| Formula | Case | Theory | Remark | Result |
|---|---|---|---|---|
| α-cristobalite SiO2(101) surface with 4.9 single silanol groups per nm² | C atom (in C4H10AlO4; bonded to H, O and 2 C) of the adsorbed product of the step O-AlMe(OiPr)* + O3 → O-Al(OiPr)(OOOMe)* (earlier: AlMe2(OiPr) monomer binds at O-H and loses Me as CH4), 0.61 nm⁻² coverage | r2SCAN on r2SCAN+rVV10 geometries | the product may have lower forms | ground-state q_Bader(C) 0.58 e; net Bader charge of the core-ionized carbon atom, core-hole charge included -0.55 e; adsorbate Bader electron gain in the core-hole state (overstates charge transfer) 0.08 |
| Ru(0001) surface with a 1/4 ML p(2×2) oxygen adlayer in hcp hollow sites | C atom (in C11H13Hf; bonded to H, 2 C and Hf; one of 10 alike) of reacted HfCp2Me2 (split into C11H13Hf (on O) and CH3 (on Ru)), 0.99 nm⁻² coverage | r2SCAN on r2SCAN+rVV10 geometries | other products may be lower | ground-state q_Bader(C) -0.10 e; net Bader charge of the core-ionized carbon atom, core-hole charge included -1.27 e; adsorbate Bader electron gain in the core-hole state (overstates charge transfer) 0.58; range of initial-state C 1s core-level shifts among like atoms (max − min) 0.17 eV |